{"formula": "VWN", "sg": "Imma", "xc": "GGA-PBEsol", "formation energy [eV per atom]": -0.67}
{"formula": "GeS2", "sg": "P21", "xc": "GGA-PBEsol", "highest zone-centre vibration of the computed cell [cm⁻¹]": 413.3}
{"formula": "Co₂NbMg", "sg": "P4/mmm", "case": "same cell size and shape as MgNbPt₂", "xc": "AM05", "remark": "doubtful", "mean Fermi velocity [10⁵ m/s]": 2.967}
{"formula": "PtZrGe", "sg": "F4̄3m", "case": "under an applied pressure of 4.5 GPa", "xc": "PBEsol on HSE06 bands + SOC", "electron mobility at 300 K (mean over directions) [cm²/(V s)]": 68.25, "hole mobility at 300 K (mean over directions) [cm²/(V s)]": 187.1}
{"formula": "YbRb₂Cl₄", "sg": "I4/mmm", "xc": "AM05", "remark": "4f levels left out", "theoretical band gap [eV]": 4.93}
{"formula": "HgCdS₂", "sg": "R3m", "case": "same cell size and shape as CdHgSe₂", "xc": "HSE06", "theoretical band gap [eV]": 0.83}
{"formula": "PbSr₃S₄", "sg": "Pmmm", "case": "same cell size and shape as Sr₃PbSe₄", "xc": "r²SCAN", "remark": "without LO-TO splitting", "highest zone-center phonon [cm⁻¹]": 213}
{"formula": "Zn₃MgHg₃Se₇", "sg": "P1", "xc": "HSE06", "volume [Å³ per atom]": 26.1}
{"formula": "Hg₅SSeTe₃", "sg": "R3m", "xc": "SOGGA", "formation energy [eV per atom]": -0.11}
{"formula": "double perovskite Cs2NaScBr6", "sg": "Fm-3m", "xc": "r2SCAN+D3(BJ)-ATM", "lowest optical phonon at the zone centre (negative if imaginary) [cm⁻¹]": 19.16, "mean electronic relative permittivity": 3.146, "long-wavelength refractive index (mean over directions)": 1.774, "birefringence (extraordinary less ordinary index)": 0.000}
{"formula": "AlCu₂ScO₄", "sg": "P3̄m1", "xc": "r2SCAN+D3(BJ)-ATM", "remark": "doubtful", "hole mass (harmonic mean over directions) [m_e]": 2.260}
{"formula": "Ca4Zn4SiGe3", "sg": "Imm2", "xc": "PET-OMat-S (machine-learned potential)", "volume [Å³ per atom]": 21.6}